Calculated properties

According to DFT (r2SCAN), monolayer NbOBr2 in the NbOI2 structure (at +2% biaxial strain, in a form with the cell's two metals shifted opposite ways, on the polar form's lattice) (remark: not checked against measurements) has an energy relative to the polar phase of 15.04 meV per 8-atom cell. According to DFT (r2SCAN), an O atom (bonded to 3 Ga and 1 Zn; 3.19 Å from the defect) at an O vacancy holding one H (charge -1; as H on metal; the missing O was bonded to 2 In and 1 Zn; nearest metals In at 2.0 Å, In at 2.1 Å, Zn at 2.4 Å, Ga at 2.8 Å and Ga at 2.9 Å) in InGaZnO4 in the amorphous phase (remark: such values missed their lab check; a learned potential made the glass; metals trap two of the electrons, and in HSE06 such forms are almost never as stable as charge +1) has a ¹⁷O quadrupolar coupling constant C_Q of 3.40 MHz and an EFG asymmetry parameter η of 0.82. According to HSE06 on r2SCAN+rVV10 geometries, a 3-layer stack of H-MoTe2 in AbA BcB CaC stacking (bottom-up stacking notation, uppercase anions) (remark: not checked against measurements) has a vacuum-aligned VBM at K (upper-side vacuum) of -5.206 eV, a layer 1 character of the valence-band maximum (bottom layer = 1) of 0.00 %, a layer 2 character of the valence-band maximum (bottom layer = 1) of 1 %, a layer 3 character of the valence-band maximum (bottom layer = 1) of 99 %, an E_CBM at wave vector 0.60 × ΓK w.r.t. the vacuum above the top surface of -3.803 eV and a layer-projected weight of the conduction band minimum (CBM) on layer 1 from the bottom of 38 %. According to r2SCAN on r2SCAN+rVV10 geometries, a surface Co atom (bonded to 7 Si; 0.7 Å below the surface's top heavy atom; one of 9 alike) of bare CoSi2(111), ending in a Si-Co-Si trilayer has a Co Bader charge (ground state) of -1.11 e and a net Bader charge of the core-ionized cobalt atom, core-hole charge included of -0.82 e. At the r2SCAN + T-matrix and Boltzmann transport level, Mo on Ga's site in zinc-blende GaAs (F-43m) (charge +1, 2 unpaired electrons, no free-carrier scattering) (remark: this method missed its lab check on dopants that give free carriers; the defect's scattering is probably a little low; leaves out scattering by the defect's spin or reorientation) shows a critical defect concentration for a 10% drop in κL at room temperature of 3.1e+19 cm^-3 and a critical defect concentration for a 50% drop in κL at room temperature of 4.4e+20 cm^-3. According to r2SCAN on HSE06 geometries, a substitutional Fe impurity (FeSi) in Si (charge 0, spin 2, about Cs symmetry, nucleus: Si with 4 Si at 2.33 to 2.36 Å, 3.9 Å from the atom with the most spin, mean of 2 alike) has a net unpaired spin inside the atomic Voronoi polyhedron of 0.029 electrons. At the r2SCAN + Boltzmann transport level, fcc Rh(111) slab with one Ti adsorbate atom per surface supercell (100 Å² surface supercell) (remark: this method missed its lab check) shows a diffusivity of surface scattering, 1 - p (0 if perfectly specular) of 0.778, a surface-scattering contribution to the resistivity–thickness product per surface, thick-film limit of 4.04 μΩ cm nm, a per-defect diffuse scattering cross section of 14.5 Å² and a Δ(ρd) at 1 defect/nm², relative to the clean surface of 0.75 μΩ cm nm. According to HSE06 + transition-state theory with r2SCAN prefactors, H interstitial in 5:1:6 (In:Ga:Zn) amorphous In-Ga-Zn oxide (162-atom model no. 5) (remark: a learned potential made the glass; the activation energy is too high, to judge by measurements) has a common logarithm of the defect's diffusion coefficient in cm² s⁻¹, charge state +1, 100 °C of -15.7, a common logarithm of the defect's diffusion coefficient in cm² s⁻¹, charge state +1, 200 °C of -12.7, a common logarithm of the defect's diffusion coefficient in cm² s⁻¹, charge state +1, 300 °C of -10.7 and a common logarithm of the defect's diffusion coefficient in cm² s⁻¹, charge state +1, 400 °C of -9.4. According to DFT-PBEsol, Hf0.5Zr0.5O2:Ca (Pca2₁, 6.25% cation-site substitution, 3.12% of O sites vacant for charge balance) ((111) film, -2% biaxial strain, one Hf15Zr15Ca2O62 SQS) (remark: not checked against measurements) has an a of 5.203 Å, a b lattice parameter of 5.008 Å and a lattice constant c of 5.073 Å. At the RPBE at r2SCAN's lattice level, a C–H defect pair (C_O–H_i) in alpha-quartz SiO2 (P3221, #154) (defect charge 0, C1 point symmetry) shows a carbon–hydrogen bond distance in the defect center of 1.088 Å. At the scalar-relativistic MP2 level, a pair of neutral Se and Nb atoms in vacuum (lowest-energy state found, with respect to the isolated atoms) (remark: not checked against measurements) shows an E_int at R = 1.6 Å of 8.069 eV, an E_int at R = 1.8 Å of -0.659 eV and an E_int at R = 2 Å of -4.079 eV. At the rev-vdW-DF2 level, on Co(0001), the step BHOC(CH3)(CHC(CH3)(O))(a) → acac(a) + BH(a) (acac: acetylacetonate) shows a TS B···O distance (bond cleavage) of 1.85 Å, a magnitude of the TS imaginary frequency with the slab atoms held fixed of 321 cm^-1, a transition-state net Bader charge of the adsorbate of -1.07 e and a ΔZPE‡ (forward) of -0.04 eV.